We ran ωB97M-V/SMD//B3LYP-D4 on aqueous-phase Si–N bond breaking by NH3 in silicon nitride modeled by the Si(NH2)3-NH2 cluster (3 further explicit waters, etchant at 1 mol/L, associative path) (remark: this method missed its lab check) and found that its ΔE_el(separated reactants → reactant complex) is -42.4 kJ mol⁻¹, its electronic energy ΔE of the first TS (formation of the silicon-nitrogen bond) with the isolated reactants as zero is -15.3 kJ mol⁻¹, its first-intermediate (adduct) electronic energy relative to the free reactants is -21.6 kJ mol⁻¹, its relative electronic energy of TS2 (H transfer, separated reactants as zero) is 4.0 kJ mol⁻¹, its electronic energy of the addition intermediate Int2 relative to the separated-reactant asymptote is -11.7 kJ mol⁻¹ and its electronic energy of TS3 (H transfer) relative to the separated reactants is -2.5 kJ mol⁻¹.
When the aqueous oxidation of the In-N bond of In(OH)2(H2O)-NH2 (a cluster model of InN) by Br2 (3 further explicit waters, etchant at 1 mol/L, multistep oxidation) is calculated with ωB97M-V/SMD//B3LYP-D4 (remark: this method missed its lab check; includes the metal's uptake of water; the metal may hold too few waters), the ΔE_el(separated reactants → reactant complex) is -52.3 kJ mol⁻¹, the electronic energy of the third transition state relative to the separated reactants (In-Br forms and In-O breaks) is -91.6 kJ/mol and the E_elec rel. to isolated reactants (TS4, In-N breaking) is -106.9 kJ mol⁻¹.
When the rupture of the Si–Si bond in SiF3-SiH3 (a cluster representing silicon) on acid hydrolysis with H3O⁺ in aqueous medium (3 further explicit waters, etchant at 1 mol/L, associative path) is calculated with ωB97M-V/SMD//B3LYP-D4 (remark: this method missed its lab check; probably too high, as the hydronium must stay beside the bond), the ΔE_el(separated reactants → reactant complex) is -22.6 kJ mol⁻¹, the E_elec rel. to isolated reactants (TS1, Si-O formation/H transfer) is 33.0 kJ mol⁻¹, the ΔE_elec of the intermediate (adduct) vs. separated reactants is -6.6 kJ mol⁻¹, the TS2 electronic energy relative to the reactant asymptote, Si-Si cleavage with H transfer is 100.7 kJ mol⁻¹ and the ΔE_el(separated reactants → product complex) is -115.9 kJ mol⁻¹.
We ran ωB97M-V/SMD//B3LYP-D4 on the aqueous cleavage of the Si-Si bond of SiF3-SiF3 (a cluster model of silicon) by OH⁻ (3 further explicit waters, etchant at 1 mol/L, associative path) (remark: this method missed its lab check) and found that its ΔE_el(separated reactants → reactant complex) is -28.4 kJ mol⁻¹, its E_elec rel. to isolated reactants (TS1, Si-O formation/H transfer) is -27.5 kJ mol⁻¹, its first-intermediate (adduct) electronic energy relative to the free reactants is -196.8 kJ mol⁻¹, its electronic energy of TS2 (Si–Si bond cleavage) relative to separated reactants is -157.5 kJ mol⁻¹, its E_el(INT2, bond cleaved, new group on the center) − E_el(separated reactants) is -170.5 kJ mol⁻¹ and its electronic energy of INT3 with respect to the isolated reactants, scissile bond broken and a new group attached to the central atom is -185.5 kJ mol⁻¹.
We ran ωB97M-V/SMD//B3LYP-D4 on the wet-etch step in which aqueous H2O2 breaks the Al-O bond of the Al2O3 cluster model Al(OH)2(H2O)-OAl(OH)2(H2O) while keeping its own O-O bond (3 further explicit waters, etchant at 1 mol/L, a path on which the metal first binds the new group) (remark: this method missed its lab check; includes the metal's uptake of water; the metal may hold too few waters; forms with a further bridge, which can be much lower, were left out) and found that its ΔE_el(separated reactants → reactant complex) is -93.0 kJ mol⁻¹, its electronic energy change from separated reactants to the second intermediate, in which the metal has gained a ligand other than water and the bond is still intact is -88.5 kJ mol⁻¹ and its E_elec of the Al–O cleavage/H-transfer transition state TS3 relative to the sum of the isolated reactant energies is -46.2 kJ mol⁻¹.
We ran ωB97M-V/SMD//B3LYP-D4 on neutral Si–O bond hydrolysis in Si(OH)F2–OSiH3 (SiO2 cluster model) in water (2 further explicit waters, in pure water, associative path) (remark: this method missed its lab check) and found that its ΔE_el(separated reactants → reactant complex) is -39.3 kJ mol⁻¹, its E_elec rel. to isolated reactants (TS1, Si-O formation/H transfer) is -4.2 kJ mol⁻¹, its first-intermediate (adduct) electronic energy relative to the free reactants is -31.0 kJ mol⁻¹, its relative electronic energy of TS2 (H transfer, separated reactants as zero) is -17.3 kJ mol⁻¹, its electronic energy of the addition intermediate Int2 relative to the separated-reactant asymptote is -22.6 kJ mol⁻¹ and its TS3 electronic energy (Si-O bond breaks, vs. free reactants) is -17.1 kJ mol⁻¹.
When the aqueous cleavage of the Si-O bond of SiH(SiH3)2-OH (a cluster model of silicon) by acid hydrolysis with H3O⁺ (3 further explicit waters, etchant at 1 mol/L, associative path) is calculated with ωB97M-V/SMD//B3LYP-D4 (remark: this method missed its lab check; probably too high, as the hydronium must stay beside the bond), the ΔE_el(separated reactants → reactant complex) is -34.9 kJ mol⁻¹, the E_elec rel. to isolated reactants (TS1, Si-O formation/H transfer) is -4.8 kJ mol⁻¹, the ΔE_elec of the intermediate (adduct) vs. separated reactants is -13.1 kJ mol⁻¹, the electronic energy of the second transition state (Si–O bond breaking with hydrogen transfer) with respect to the isolated reactants is -6.0 kJ mol⁻¹ and the ΔE_el(separated reactants → product complex) is -34.9 kJ mol⁻¹.
We ran ωB97M-V/SMD//B3LYP-D4 on H3PO4-assisted hydrolysis of the Ge-H bond in GeH2(GeH3)-H, a Ge cluster model, in water (3 further explicit waters, etchant at 1 mol/L, direct path with no adduct) (remark: this method missed its lab check) and found that its ΔE_el(separated reactants → reactant complex) is -24.0 kJ mol⁻¹, its TS ΔE_el vs. isolated reactants (Ge-O forming, Ge-H breaking, 2 H transfers) is 107.6 kJ mol⁻¹ and its ΔE_el(separated reactants → product complex) is -1.0 kJ mol⁻¹.
We ran ωB97M-V/SMD//B3LYP-D4 on the aqueous oxidation of the Si-H bond of SiH(CH3)2-H (a cluster model of hydrogen-rich SiC or SiCO) by peracetic acid (3 further explicit waters, etchant at 1 mol/L, one-step oxidation) (remark: this method missed its lab check) and found that its ΔE_el(separated reactants → reactant complex) is -25.0 kJ mol⁻¹ and its ΔE_el(separated reactants → product complex) is -471.3 kJ mol⁻¹.
We ran ωB97M-V/SMD//B3LYP-D4 on the aqueous cleavage of the Mo-O bond of MoO2(OH)-OMoO2OH (a cluster model of MoO3) by acid hydrolysis with H3O⁺ (6 further explicit waters, etchant at 1 mol/L, hydrolysis) (remark: this method missed its lab check; includes the metal's uptake of water; the metal may hold too few waters; forms with a further bridge, which can be much lower, were left out) and found that its ΔE_el(separated reactants → reactant complex) is -95.2 kJ mol⁻¹, its electronic activation energy ΔE‡ for breaking the Mo–O bond, referenced to infinitely separated reactants is -48.4 kJ mol⁻¹ and its ΔE_el(separated reactants → product complex) is -63.7 kJ mol⁻¹.
We ran ωB97M-V/SMD//B3LYP-D4 on the oxidation of the Si–C bond in Si(OSiH3)2(OH)-CH3 (a cluster model of a low-k organosilicate dielectric) by aqueous H2SO5 (3 further explicit waters, etchant at 1 mol/L, its parts already together, multistep oxidation) (remark: this method missed its lab check) and found that its ΔE_el(separated reactants → reactant complex) is -41.7 kJ mol⁻¹, its E_elec rel. to isolated reactants (TS1, Si-O formation/H transfer) is 27.2 kJ mol⁻¹, its ΔE_elec of the intermediate (adduct) vs. separated reactants is 15.7 kJ mol⁻¹ and its ΔE_el(separated reactants → product complex) is -388.2 kJ mol⁻¹.
We ran ωB97M-V/SMD//B3LYP-D4 on the reaction Si(OH)3-OAl(OH)2(H2O) + H2O assisted by H3PO4 (aqueous Si–O cleavage, Al silicate cluster model) (3 further explicit waters, etchant at 1 mol/L, associative path) (remark: this method missed its lab check; includes the metal's uptake of water; the metal may hold too few waters; forms with a further bridge, which can be much lower, were left out) and found that its ΔE_el(separated reactants → reactant complex) is -117.9 kJ mol⁻¹, its E_elec rel. to isolated reactants (TS1, Si-O formation/H transfer) is -52.1 kJ mol⁻¹, its first-intermediate (adduct) electronic energy relative to the free reactants is -59.6 kJ mol⁻¹, its relative electronic energy of TS2 (H transfer, separated reactants as zero) is -23.8 kJ mol⁻¹, its electronic energy of the addition intermediate Int2 relative to the separated-reactant asymptote is -85.1 kJ mol⁻¹ and its TS3 electronic energy (Si-O bond breaks, vs. free reactants) is -63.5 kJ mol⁻¹.
When the aqueous oxidation of the Si-Sb bond of Si(OH)3-SbH2 (a cluster model of antimony-doped silicon) by peracetic acid (3 further explicit waters, etchant at 1 mol/L, one-step oxidation) is calculated with ωB97M-V/SMD//B3LYP-D4 (remark: this method missed its lab check), the ΔE_el(separated reactants → reactant complex) is -40.6 kJ mol⁻¹, the electronic energy of the transition state relative to the separated reactants (Si-O forms, Sb-O forms, Si-Sb breaks, O-O breaks and H transfer) is 15.7 kJ/mol and the ΔE_el(separated reactants → product complex) is -492.1 kJ mol⁻¹.
We ran ωB97M-V/SMD//B3LYP-D4 on the aqueous cleavage of the Si-Si bond of SiH(SiH3)F-SiH3 (a cluster model of silicon) by water (helped by NH3) (3 further explicit waters, etchant at 1 mol/L, associative path) (remark: this method missed its lab check) and found that its ΔE_el(separated reactants → reactant complex) is -40.2 kJ mol⁻¹, its E_elec rel. to isolated reactants (TS1, Si-O formation/H transfer) is -28.0 kJ mol⁻¹, its ΔE_elec of the intermediate (adduct) vs. separated reactants is -48.8 kJ mol⁻¹, its TS2 electronic energy relative to the reactant asymptote, Si-Si cleavage with H transfer is -10.3 kJ mol⁻¹ and its ΔE_el(separated reactants → product complex) is -138.7 kJ mol⁻¹.
When H3PO4 cleavage of the Si-O bond in Si(C6H5)(OH)2-OSiH3, a cluster model of a low-k film or silane monolayer, in aqueous solution (3 further explicit waters, etchant at 1 mol/L, associative path) is calculated with ωB97M-V/SMD//B3LYP-D4 (remark: this method missed its lab check), the ΔE_el(separated reactants → reactant complex) is -50.2 kJ mol⁻¹, the electronic energy ΔE of the first TS (formation of the silicon-oxygen bond) with the isolated reactants as zero is -21.7 kJ mol⁻¹, the first-intermediate (adduct) electronic energy relative to the free reactants is -25.1 kJ mol⁻¹, the relative electronic energy of TS2 (H transfer, separated reactants as zero) is 0.4 kJ mol⁻¹, the electronic energy of the addition intermediate Int2 relative to the separated-reactant asymptote is -9.7 kJ mol⁻¹ and the TS3 electronic energy (Si-O bond breaks, vs. free reactants) is -4.9 kJ mol⁻¹.
When cleavage of the scandium-nitrogen (Sc-N) bond of the ScN model cluster ScF2(H2O)-NHSc(OH)2(H2O) by H2O2 in water, the O-O bond of H2O2 remaining whole (3 further explicit waters, etchant at 1 mol/L, a path on which the metal first binds the new group) is calculated with ωB97M-V/SMD//B3LYP-D4 (remark: this method missed its lab check; includes the metal's uptake of water; the metal may hold too few waters; forms with a further bridge, which can be much lower, were left out), the ΔE_el(separated reactants → reactant complex) is -160.1 kJ mol⁻¹, the E_elec rel. to isolated reactants (TS1, Sc-O formation/H transfer) is -128.7 kJ mol⁻¹, the INT electronic energy vs. separated reactants (non-water ligand added to metal, target bond unbroken) is -171.0 kJ mol⁻¹, the electronic energy of the second transition state (Sc–N bond breaking with hydrogen transfer) with respect to the isolated reactants is -112.6 kJ mol⁻¹ and the ΔE_el(separated reactants → product complex) is -218.6 kJ mol⁻¹.